Calculated properties

| crystal | space group | case | theory | remark | result | experiment |
|---|---|---|---|---|---|---|
| rhombohedral Cr2Te3 (chromium(III) telluride) | R-3, #148 | neutral Cr vacancy (V_Cr) (7-fold site), 30-atom cell, Te-rich | LDA | - | formation energy -0.1 eV | - |
| 1T-vanadium disulfide | - | - | r²SCAN | doubtful: it includes the strain energy of another functional's geometry | formation energy -1.0 eV per atom | - |
| monoclinic Hf1 S4 Sn1 | C2/m, #12 | 2D slab, 1 layer | PBE+D3(BJ) | - | cleavage energy 0.3 J/m² | - |
| tetragonal Hf2 O8 Si1 Sn1 | I-4m2, #119 | - | SevenNet-0+D3(BJ) (machine-learned potential) | - | volume 12 Å³ per atom | - |
| monoclinic Hf1 N2 Zr1 | P2/m, #10 | - | PET-OMat-S (machine-learned potential) | - | formation energy -1.8 eV per atom | - |
| Cd2AsCl | P3m1 | (11-20) surface, 4.5 Å film | RPBE | - | electron affinity 3.4 eV | - |
| InGaAl2O6 | R3 | Zn substituting for Al (site 2 of 2), 1 in 8 | PBE | - | substitution energy 5.8 eV | - |
| α-V2O5 | Pmmn | (010) surface, 17.5 Å film | PBE | - | electron affinity 5.6 eV | V2O5 (Pmmn): electron affinity = 6.46 eV |